Computed values

With MACE-MPA-0 (machine-learned potential), we obtain for Sc2S2Se (Immm, no. 71) a formation enthalpy of -1.84 eV atom⁻¹.

Calculations on PuGe3 (Pm-3m) with LDA (remark: not the ground state) yield a formation enthalpy of -0.48 eV atom⁻¹.

With revTPSS, we obtain for Sc2Ni2O7 (Fd-3m, no. 227) (remark: doubtful: it includes the strain energy of another functional's geometry) a formation enthalpy of -2.01 eV atom⁻¹.

With PBEsol, we obtain for Sn3Sc2Se3Te3 (C2/m, no. 12) a formation enthalpy of -0.73 eV atom⁻¹.

Calculations on ScTiRuIn (P4mm, no. 99) with BEEF-vdW yield a formation enthalpy of -0.47 eV atom⁻¹.

With MACE-MPA-0 (machine-learned potential), we obtain for TmAgTe2 (R-3m) a formation enthalpy of -0.84 eV atom⁻¹.

Calculations on Zr4MnCu (P4/mmm, no. 123) with PET-OMat-S (machine-learned potential) yield a formation enthalpy of -0.08 eV atom⁻¹.

With HSE06, we obtain for Cr3Ru7 (C2/m) (remark: doubtful: it includes the strain energy of another functional's geometry) a formation enthalpy of 0.50 eV atom⁻¹.

With WC, we obtain for CuS (P6_3/mmc, no. 194) (remark: doubtful: it includes the strain energy of another functional's geometry) a formation enthalpy of -0.11 eV atom⁻¹. Measurements on CuS (covellite, P63/mmc) find a formation enthalpy of -53.1 kJ/mol (298.15 K).

Calculations on Sc3Ni2Hg (P4/mmm, no. 123) with PET-OMat-S (machine-learned potential) yield a formation enthalpy of -0.47 eV atom⁻¹.

With rev-vdW-DF2, we obtain for SiSeS (Pbcm, no. 57) (Pbcm ordering, 67% unlike pairs) a formation enthalpy of -0.55 eV atom⁻¹.

With r²SCAN+D3(BJ), we obtain for H3PS4 (Cm, no. 8) a formation enthalpy of -0.23 eV atom⁻¹.

With r2SCAN, we obtain for BaLa2PdO5 (P4/mbm, no. 127) a formation enthalpy of -2.96 eV atom⁻¹.

With r2SCAN, we obtain for ZrPtSi3 (P2/m) a formation enthalpy of -0.67 eV atom⁻¹.

Calculations on RbNaPb2Sb2 (P3m1, no. 156) with r2SCAN yield a formation enthalpy of -0.38 eV atom⁻¹.

Calculations on Ag2HgGeO4 (Ama2, no. 40) with LDA (remark: doubtful: it includes the strain energy of another functional's geometry) yield a formation enthalpy of -0.83 eV atom⁻¹.